Q: What does r2SCAN+rVV10 give for C_Te point defect in suspended monolayer 2H-WTe₂ (remark: not checked against measurements)?
A: The formation energy when neutral (from graphite and solid Te) is 2.16 eV.

Task: estimate the HSE06 hybrid DFT result for NH at an tellurium site in freestanding monolayer 2H-MoTe₂ (remark: a lower bound, as the guest's own compounds aren't counted; not checked against measurements).
Answer: formation energy when neutral (Mo-rich, with N from N2 gas and H from H2 gas) -0.51 eV and formation energy when neutral (Te-rich, with N from N2 gas and H from H2 gas) -0.01 eV